First-principles data

Sr$_2$Sn$_2$AsP in P4mm / r²SCAN+rVV10 / bulk modulus: 45 GPa
Mg$_4$ZnIn$_5$ in P-1 / DFT-r2SCAN / colour CIELAB (L*): 95 / colour CIELAB (a*): 0.00 / colour CIELAB (b*): -1 / colour CIELAB (C*): 1
HfTa4Ir5 in P4/mmm / DFT-r2SCAN / states at Fermi level with spin-orbit coupling: 0.73 per eV per atom / cohesive energy with spin-orbit coupling: 7.49 eV/atom
C$_{18}$H$_{26}$N$_4$O$_{12}$Zn in P-1 / r²SCAN+rVV10 / bulk over shear modulus: 2.77 / longitudinal sound speed: 4.55 km/s / transverse sound speed: 2.25 km/s / mean sound speed: 2.52 km/s / Debye temperature: 370 K / minimum lattice thermal conductivity: 1.2 W/(m K)
CaZn$_3$Al$_4$ in P4/mmm / DFT-r2SCAN / energy of formation: -0.20 eV per atom
Sr$_3$Pt$_4$Sb$_4$ in Immm / r²SCAN+rVV10 / reflectance (450 nm): 34 % / reflectance (550 nm): 40 % / reflectance (633 nm): 41 % / reflectance (650 nm): 42 %
Hf3Pd2Zn4 in C2/m / DFT-r2SCAN / colour CIELAB (L*): 81 / colour CIELAB (a*): -2 / colour CIELAB (b*): 3 / colour CIELAB (C*): 4
Sr3Ga2SnSi in Imm2 / DFT-r2SCAN / reflectance (450 nm): 46 % / reflectance (550 nm): 45 % / reflectance (633 nm): 41 % / reflectance (650 nm): 40 %
Hf$_3$Rh$_4$Al in P4/mmm / DFT-r2SCAN / reflectance (450 nm): 38 % / reflectance (550 nm): 34 % / reflectance (633 nm): 40 % / reflectance (650 nm): 42 %
La2RuZn in P21/m / DFT-r2SCAN / absorption of a small sphere in water (400 to 700 nm): 13 μm²/μm³ / absorption of a small sphere in water (700 to 1350 nm): 4.7 μm²/μm³
KLuMo$_2$O$_8$ in P-3m1 / DFT-HSE06 / calculated least direct gap: 5.56 eV / calculated band gap with spin-orbit coupling: 5.53 eV / calculated least direct gap with spin-orbit coupling: 5.53 eV
PbSnTeO$_6$ in P-31c / DFT-r2SCAN / electrons per atom (filled shells, Pb 6s): 1.9 / band centre from the valence band top (filled shells, Pb 6s): -5.30 eV / electrons per atom (filled shells, Pb 6p): 0.8 / band centre from the valence band top (filled shells, Pb 6p): -3.51 eV / electrons per atom (filled shells, Sn 5s): 0.7 / band centre from the valence band top (filled shells, Sn 5s): -6.97 eV
Re$_6$RhPt in P-6m2 / DFT-r2SCAN / states at the Fermi level per eV per atom of its element (Re 5d): 0.49 / states at the Fermi level per eV per atom of its element (Rh 4d): 0.38 / states at the Fermi level per eV per atom of its element (Pt 5d): 0.18
HfCoRu2C in P4/mmm / DFT-r2SCAN / electrons per atom (filled shells, C 2p): 3.2 / band centre from the Fermi level (filled shells, C 2p): -6.08 eV
K$_4$SiO$_4$ in P2$_1$/c / DFT-r2SCAN / bulk modulus: 39 GPa
clinopyroxene CaZnGe$_2$O$_6$ / GW (G₀W₀@r²SCAN) / calculated band gap: 5.34 eV
Rb$_2$TeS in Pnma / r²SCAN+rVV10 / hole mass (along a): 1.2 m_e / hole mass (along b): 1.4 m_e / hole mass (along c): 7.0 m_e
VMn$_6$Al$_5$ in Immm / DFT-r2SCAN / states at the Fermi level: 0.55 per eV per atom
FrSnS$_3$ in P-1 / r²SCAN+rVV10 shifted to the HSE06 gap / onset of direct absorption at 1 per μm: 2.94 eV / calculated onset above band gap: 0.19 eV / onset of direct absorption at 10 per μm: 3.55 eV / direct absorption at 589 nm: 0.00 per μm / efficiency of an ideal solar cell 0.5 μm thick by direct absorption: 4.5 %
RaSrCl4 in P4/mmm / DFT-HSE06 / calculated least direct gap: 6.39 eV / calculated band gap with spin-orbit coupling: 6.33 eV / calculated least direct gap with spin-orbit coupling: 6.39 eV
Sr3TiTaO7 in Imm2 / DFT-r2SCAN / mean spins with what they induce (Ti): 0.68 μB
CH$_6$BeBr$_3$P in Pc / r²SCAN+rVV10 / electron mass (normal to the bc plane): 0.66 m_e / electron mass (along b): 0.66 m_e / electron mass (along c): 1.3 m_e
RhAg$_4$Zn$_5$ in P4/mmm / DFT-r2SCAN / elastic constant (C11): 157 GPa / elastic constant (C12): 95.7 GPa / elastic constant (C13): 107 GPa / elastic constant (C33): 124 GPa / elastic constant (C44): 68.7 GPa / elastic constant (C66): 60.3 GPa
Sb$_3$O$_7$F in Cmmm / DFT-r2SCAN / shear modulus: 121 GPa / Young's modulus: 306 GPa / Poisson ratio: 0.26 / density: 6.30 g/cm³ / hydrostatic bulk modulus: 210 GPa / universal anisotropy index: 1.5